ordered Mg6ZnIn1.5Ga0.5 (P-6, hexagonal) (+3% isotropic strain within the (10-10) plane) was studied in PET-OMat-S (machine-learned potential), where its energy relative to the unstrained structure equals 8.475 meV/atom and its ⟨σ∥⟩ (tension positive) equals 1.980 GPa.
Within N12-SX, a nanosheet of B3 Ga1 N2 P2 is found to have a calculated electronic band gap of 2.6 eV.
Mg3 Pb3 Se5 Te1 (P3m1, trigonal) was studied in PET-OMat-S+D3(BJ) (machine-learned potential) (remark: without LO-TO splitting), where its highest-frequency Γ mode without LO–TO splitting equals 289 cm^-1.
Within r2SCAN, Al4 Ir1 Ni2 Ru1 (Pmm2, orthorhombic) (+0.75% isotropic strain within the (001) plane) is found to have an energy relative to the unstrained structure of 1.715 meV/atom and a ⟨σ∥⟩ (tension positive) of 2.898 GPa.
Cr3 Ga4 Mn1 (P4/mmm, tetragonal) was studied in PET-OMat-S (machine-learned potential) (remark: without LO-TO splitting), where its highest-frequency Γ mode without LO–TO splitting equals 237 cm^-1.
Within PET-OMat-S (machine-learned potential), Nb7 W1 (I4/mmm, tetragonal) is found to have a K0 of 183 GPa.
B3 Nb1 Ta1 (Amm2, orthorhombic) (uniaxial ε_[010] = +1.5%, ε⊥ = 0) was studied in PBEsol, where its DOS within ~0.2 eV of EF equals 0.266 states/eV per atom, its energy relative to the unstrained structure equals 2.989 meV/atom and its uniaxial stress (tension positive) equals 7.292 GPa.
Within PBEsol, S1 Se1 Sn1 (I2_12_12_1, orthorhombic) is found to have a CBM effective mass of 0.22 m₀.